DFT results

* GeSi5 in C222, +3% biaxial strain in the (001) plane, other dimensions held: PBE0 theoretical minimum vertical band gap 1.641 eV
* BiSb₃S₂Se₂Te₂ in Pm, monoclinic: r²SCAN+D3(BJ) theoretical minimum vertical band gap 0.505 eV
* SrPb₅Te₆ in C2/m, monoclinic, (001) in-plane biaxial strain of +1.5%: HSE06 theoretical minimum vertical band gap 1.574 eV, direction-averaged hole mass mh (harmonic mean) 0.189 mₑ, strain energy 2.742 meV/atom, average of the two in-plane principal stresses (tension taken as positive) 0.834 GPa
* C3H3N3S3 in P-1, at 1 GPa: r²SCAN+D3(BJ) theoretical minimum vertical band gap 2.217 eV
* K₂SiAsP in Ima2, orthorhombic, uniaxial strain ∥ [001]: -2.4%, transverse dimensions constant: r²SCAN50 theoretical minimum vertical band gap 4.558 eV
* germanium diselenide in I-42d, tetragonal: HSE06 theoretical minimum vertical band gap 2.805 eV; vs experiment: GeSe2 (P21/c): band gap 2.5 eV (crystalline)
* CsRb3P2Br10 in Pmm2, at 1.5 GPa: PBEsol theoretical minimum vertical band gap 2.348 eV
* Sb₂Ga₂S₅Se in C2, monoclinic: WC theoretical minimum vertical band gap 1.425 eV
* Ag₂HgSiSe₄ in Pmn2₁, orthorhombic: r2SCAN theoretical minimum vertical band gap 0.391 eV
* La₂GeBr₂ in R-3m, rhombohedral: HSE06+D3 theoretical minimum vertical band gap 0.918 eV, direction-averaged hole mass mh (harmonic mean) 0.750 mₑ
* Cs₂AlInC₄O₁₂ in P-1, triclinic, at the lattice parameters of Cs₂AlGaC₄O₁₂: DD-r²SCANH theoretical minimum vertical band gap 8.183 eV
* Mg₆Te₅Se in C2/m, monoclinic, -3.6% axial strain in the [010] direction: LDA theoretical minimum vertical band gap 0.657 eV
* Cs2CdSbH in P21/m, on the lattice of Cs2CdAsH: HSE12s theoretical minimum vertical band gap 1.661 eV, median optical transition energy 4.254 eV
* NbSBr₂ in C2, monoclinic: HSE06+D3 theoretical minimum vertical band gap 1.791 eV
* Ag₂SnTiTe₄ in Fmm2, orthorhombic: HSE06 theoretical minimum vertical band gap 0.690 eV, direction-averaged hole mass mh (harmonic mean) 0.216 mₑ
* HfW2Se8 in P-3m1: LDA theoretical minimum vertical band gap 0.492 eV
* Ru₄Si₃Ge in R3, rhombohedral, +2.4% axial strain in the [1-100] direction: PBEsol (remark: doubtful: the gap is so narrow that the bands may be crossed or inverted) theoretical minimum vertical band gap 0.248 eV
* Cs₂KRbMg₂Cd₂Sb₄ in Fmm2, orthorhombic: HSE06 theoretical minimum vertical band gap 0.897 eV, direction-averaged hole mass mh (harmonic mean) 0.401 mₑ
* Rb2InAsBr6 in R-3: PBE0 theoretical minimum vertical band gap 1.767 eV
* C₉H₇N₅ in P-1, triclinic: evGW0@PBEsol theoretical minimum vertical band gap 6.507 eV
* B₃N₂P in Fmm2, orthorhombic: PBE0 theoretical minimum vertical band gap 2.239 eV, median optical transition energy 7.277 eV
* Ag₆AsPO₈ in R3, rhombohedral, (10-10) in-plane biaxial strain of -4.5%: evGW0@r²SCAN (remark: doubtful: the cells may differ in a second way, such as a distortion that only some of them made, so their differences needn't come from the stated change) theoretical minimum vertical band gap 1.735 eV
* phosphorus trifluoride in P6₃, hexagonal, 1 GPa: DD-r²SCANH theoretical minimum vertical band gap 10.64 eV
* Ag₃P₁₁ in Cm, monoclinic, (001) in-plane biaxial strain of -3%: PBE0 theoretical minimum vertical band gap 2.529 eV